When Cd3Zn2Te5 [I-4m2] is calculated with HSE06, the volume is 32.7 Å³/atom.
When Ca3 Co4 Ga2 [C2/m] is calculated with MACE-MPA-0 (machine-learned potential), the volume is 19.1 Å³/atom.